Formula & Space group & Theory & Result \\
\hline
Ca₂Sc₄As₃O₂ & I4/mmm & r2SCAN meta-GGA & states at the Fermi level 0.39 per eV per atom \\
Ba3CdTa2O9 & P-3m1 & r2SCAN meta-GGA & bulk modulus 146 GPa \\
MgIn₆Sn & P4/mmm & r2SCAN meta-GGA & energy of formation 0.00 eV per atom \\
MgAu₆Sb & P4/mmm & r2SCAN meta-GGA & reflectance (450 nm) 61 %; reflectance (550 nm) 68 %; reflectance (633 nm) 74 %; reflectance (650 nm) 75 % \\
Nb2PdAl3 & P63/mmc & r2SCAN meta-GGA & mean interband ε2 from 800 to 2500 nm 45 \\
Y₄MgZn₂Ga & R3̄m & r2SCAN meta-GGA & interband ε2 (3 eV) 13; interband ε2 (5 eV) 5.2 \\
Fe₅Co₃ & Imm2 & r2SCAN meta-GGA & volume 11.4 Å³ per atom \\
Zn₅SeS₄ & P3m1 & r²SCAN shifted to the HSE06 gap & calculated onset above band gap 0.36 eV; onset of direct absorption at 10 per μm 4.49 eV; direct absorption at 589 nm 0.00 per μm; efficiency of an ideal solar cell 0.5 μm thick by direct absorption 5.0 % \\